DFT results

formula; space group; theory; result
Sc2MgZrC; P4/mmm; r2SCAN; "absolute value of the nuclear quadrupole coupling constant of magnesium 0.493 MHz; highest zero-field quadrupole resonance frequency of the Mg nuclei 0.148 MHz; zz component of the Zr electric-field-gradient tensor in its principal axis system -23.1 ×10²¹ V/m²; Zr-site field-gradient asymmetry parameter 0.00; absolute value of the nuclear quadrupole coupling constant of zirconium 98.3 MHz; highest zero-field quadrupole resonance frequency of the Zr nuclei 29.5 MHz"
NaLuCl4; Pbcn; r2SCAN+rVV10; "absolute value of the nuclear quadrupole coupling constant of lutetium 440 MHz; highest zero-field quadrupole resonance frequency of the Lu nuclei 94.3 MHz"
Na2VCl6; P21/c; r2SCAN+U; "absolute value of the nuclear quadrupole coupling constant of vanadium 11.5 MHz; highest zero-field quadrupole resonance frequency of the V nuclei 2.46 MHz"
NaLi₂YSb₂; #164; r2SCAN; "absolute value of the nuclear quadrupole coupling constant of lithium 0.050 MHz; highest zero-field quadrupole resonance frequency of the Li nuclei 0.025 MHz; zz component of the Y electric-field-gradient tensor in its principal axis system -0.85 ×10²¹ V/m²; Y-site field-gradient asymmetry parameter 0.00; zz component of the Sb electric-field-gradient tensor in its principal axis system 1.18 ×10²¹ V/m²; Sb-site field-gradient asymmetry parameter 0.00"